{"compound": "complex formed between SiCl3(CH2CH2CH3) and Si(NH2)(OSiH3)3 before they react in the gas phase to yield Si(OSiH3)3(NHSiCl2(CH2CH2CH3)) and HCl", "system": "singlet; second reactant: a molecular model of an amino group on oxide; surface modeled: silicon oxynitride", "method": "PBE0-D3(BJ)//ωB97X-D3(BJ)", "remark": "not checked against measurements", "H − H(separated reactants) at 298 K [kJ mol⁻¹]": -25.4}
{"compound": "gaseous V(SiH3)Cl3", "system": "name: trichloro(silyl)vanadium", "method": "PBE0-D3(BJ)//ωB97X-D3(BJ)", "remark": "not checked against measurements", "vertical ionization energy [eV]": 8.86, "adiabatic ionisation energy to the rearranged cation [eV]": 7.47, "EA_vert [eV]": 2.92, "adiabatic electron affinity Eea [eV]": 3.55, "negative-ion vertical detachment energy [eV]": 3.98}
{"compound": "layer of atomic O on the Cu(111) surface", "system": "5.9 O atoms/nm²", "method": "BEEF-vdW on rescaled rev-vdW-DF2 geometries", "remark": "the same calculation in rev-vdW-DF2 missed its lab check on pure metals", "mean adsorption energy per O atom (O taken from gaseous H2O minus H2, negative if exothermic) [eV]": 0.86}
{"compound": "gas-phase reaction CH3C(CH2)NCH2 → CH2CCH2 + CH2NH", "method": "ωB97M-V//PBE0-D3(BJ)", "remark": "not checked against measurements", "molar reaction enthalpy at 298 K [kJ mol⁻¹]": 141.3}
{"compound": "a free-standing (111) film of 5 cation layers cut from polar orthorhombic (Pca21) ZrO2", "system": "polar axis c, with 4 HF taken up on each face per 46 Å² cell", "method": "LDA on r2SCAN+rVV10 geometries", "remark": "not checked against measurements", "bulk energy difference ΔE, parent phase minus monoclinic (P21/c) phase [meV per cation]": 40.1}
{"compound": "the gas-phase dissociative electron attachment e⁻ + ScCl3(SMe2) → ScCl2(SMe2)⁻ + Cl", "method": "r2SCAN-D4//ωB97X-D3(BJ)", "remark": "not checked against measurements; a ground state's spin is unsure", "thermochemical threshold at 0 K [eV]": 4.76}
{"compound": "a-InGaZnO4 (cooling rate 270 K/ps)", "system": "O atom (bonded to 2 In and 1 Zn at 1.95 to 2.07 Å), defect-free, quenched sample 3", "method": "LAK on r2SCAN geometries", "remark": "such values missed their lab check; a learned potential made the glass", "nuclear quadrupole coupling constant C_Q of ¹⁷O [MHz]": -4.45}
{"compound": "SiCl_ads → Cl_ads + Si_ads on the (111) surface of nickel", "method": "optB88-vdW//rev-vdW-DF2", "remark": "not checked against measurements", "reaction energy for separately adsorbed reactants and products [eV]": 0.03}
{"compound": "wurtzite AlN with Ca on 4.17% of the cation sites and Ge on 4.17% of the cation sites", "system": "stress-free, one quasi-random Al44Ca2Ge2N48 cell", "method": "hybrid DFT (HSE06)", "longitudinal wave velocity along the c axis at constant electric displacement [km s⁻¹]": 10.63}
{"compound": "rearranged form of amorphous SiO2 with F", "system": "one impact of a neutral 15 eV Ar atom, incident along the normal, aimed at a point 0.1 Å from the middle of the widest gap between the top atoms, on a line that passes 1.84 Å from F 0.5 Å below the top and 1.56 Å from O 1.2 Å below the top, slab at 0 K, at the moment of the greatest force on the projectile", "method": "r2SCAN+rVV10 on r2SCAN geometries", "remark": "not checked against measurements; one trajectory, not a mean; a learned potential made the glass", "potential energy U, with U = 0 for the slab at rest and the projectile infinitely far away [eV]": 7.52}
{"compound": "a-InGaZnO (In:Ga:Zn = 3:1:2)", "system": "Zn atom (bonded to 4 O; 3.76 Å from the defect) at interstitial H (charge +1; as a hydroxyl; nearest metals Zn at 2.5 Å, In at 2.5 Å, Zn at 2.7 Å, In at 2.8 Å and Ga at 3.5 Å)", "method": "DFT (r2SCAN)", "remark": "such values missed their lab check; a learned potential made the glass; includes a lasting rearrangement of the glass", "⁶⁷Zn quadrupole coupling C_Q (eQV_zz/h) [MHz]": -15.2, "η (EFG)": 0.65}
{"compound": "H elimination from cyclo[CH(SiH2)CHCHCHCH]* to give cyclo[CH(SiH)CHCHCHCH]* + H* on the Si-terminated (011) face of PtSi (b < a < c)", "method": "optB88-vdW//rev-vdW-DF2", "remark": "the same calculation in rev-vdW-DF2 missed its lab check; the barrier may be too low, as DFT didn't follow the whole path", "barrier height from the adsorbed reactant to the transition state [eV]": 0.81}
{"compound": "Si(OEt)4 adsorbed on β-Si3N4(0001) with 6.0 OH and 6.0 NH per nm²", "system": "coverage 0.67 per nm², intact", "method": "r2SCAN+rVV10", "remark": "the surface is metastable, as it has a lower form", "minimum H-bond length, surface O-H···O (H···acceptor distance) [Å]": 1.80, "largest C-O bond length change upon adsorption [Å]": 0.019}
{"compound": "bare W(110)", "system": "reaction MoCl5 → MoCl4* + Cl* at a full inhibitor layer of 1,2,4-triazole (bound by triazole → C2H3N3*; 2.7 per nm²), 1.48 nm² cell, gas at 10 Pa", "method": "transition-state theory on rev-vdW-DF2//r2SCAN+rVV10", "remark": "not checked against measurements; an unconfirmed saddle; the inhibitors move aside, over an unknown barrier; with estimated vibrations", "log10(r_net / s⁻¹) per site at 250 °C, competing reactions neglected": 4.1, "log10(r_net / s⁻¹) per site at 400 °C, competing reactions neglected": 4.1, "log10(r_net / s⁻¹) per site at 550 °C, competing reactions neglected": 4.0}
{"compound": "interstitial C at the (103)[010] symmetric tilt grain boundary in C11b WSi2", "system": "most stable interstitial site, one solute atom per 1.00 nm²", "method": "DFT (r2SCAN)", "remark": "not checked against measurements", "segregation energy, E_seg, with the solute at an interstitial site in bulk WSi2 as reference (negative for attraction) [eV]": -2.84}
{"compound": "the gas-phase dissociation Mo(C6H6)(CO)3⁺ → Mo(C6H6)(CO)2⁺ + CO", "method": "ωB97M-V//ωB97X-D3(BJ)", "remark": "not checked against measurements; far from the other functionals", "energy of dissociation at 0 K [eV]": 1.71}
{"compound": "AlMe2Cl adsorbed on aminated monoclinic HfO2(001), with 3.8 bridging NH2 and 3.8 bridging OH per nm²", "system": "coverage 0.95 per nm², intact", "method": "ωB97M-V//r2SCAN+rVV10", "remark": "not checked against measurements; counts from the monomer, though the vapour can be largely dimers; the surface is metastable, as it has a lower form", "energy of adsorption, negative when adsorption is favorable [eV]": -2.17}
{"compound": "wurtzite ZnO", "system": "F in an interstitial position (F_i), with the pure elements as reservoirs", "method": "r2SCAN with HSE06 band edges", "remark": "a lower state may be missing; not checked against measurements", "formation energy with the Fermi level at midgap [eV]": -0.18, "stable charge state q at midgap EF [e]": -1}
{"compound": "AlSb", "space_group": "F-43m", "system": "Cr on Al's site", "method": "r2SCAN+rVV10", "unpaired electron number in the q = +1 state": 2, "unpaired electron number in the q = 0 state": 3, "unpaired electron number in the q = -1 state": 4, "unpaired electron number in the q = -2 state": 5, "local magnetic moment on the Cr atom in charge state +1, within its PAW sphere [μB]": 3.04, "local magnetic moment on the Cr atom in charge state 0, within its PAW sphere [μB]": 3.21}
{"compound": "polar Pca2₁ phase of ZrO2 with 12.5 cat.% Cr and compensating vacancies on 3.12% of O sites", "system": "stress-free, one quasi-random Zr28Cr4O62 cell", "method": "r2SCAN+rVV10", "remark": "not checked against measurements", "⟨ε∞⟩": 5.12}
{"compound": "In2O3 in the amorphous phase", "system": "O atom (of a hydroxyl; neighbours In at 2.23 Å (which has 6 O), In at 2.28 Å (6 O), In at 2.38 Å (6 O), In at 2.58 Å (6 O); H at 0.970 Å; 0.97 Å from the defect) at interstitial H (charge +1; as a hydroxyl; nearest metals In at 2.5 Å, In at 2.5 Å, In at 2.6 Å, In at 2.7 Å and In at 2.8 Å)", "method": "LAK on r2SCAN geometries", "remark": "such values missed their lab check; a learned potential made the glass", "nuclear quadrupole coupling constant C_Q of ¹⁷O [MHz]": -5.23, "η (EFG)": 0.09}
{"compound": "Ir", "space_group": "#225", "system": "hop of a single Sn impurity into an adjacent Ir vacancy, 2.72 Å jump with fractional vector 0, 0.5, 0.5", "method": "PBEsol + a wind-force scattering model", "remark": "the same calculation in r2SCAN missed its lab check; its sign is often wrong in transition metals", "wind effective valence times resistivity, K, with the current parallel to the atomic jump (negative sign for a wind force along the electron flow) [μΩ-cm]": 66}
{"compound": "gas-phase dissociative ionization e⁻ + BiMe → Bi⁺ + CH3 + 2 e⁻", "method": "PBE0-D3(BJ)//ωB97X-D3(BJ)", "remark": "not checked against measurements; an atom's spin-orbit lowering may be too small", "thermochemical threshold at 0 K [eV]": 9.16}
{"compound": "antipolar Pbca-HfO2 with 3.12% of the host cations replaced by barium and 1.56% of the oxygen sites left vacant to compensate", "system": "clamped to the polar phase's (111) plane at -3% biaxial strain, in its own lowest orientation, one quasi-random Hf31BaO63 cell", "method": "DFT (r2SCAN)", "remark": "not checked against measurements", "ΔE relative to the polar Pca2_1 film [meV per formula unit]": -36.6}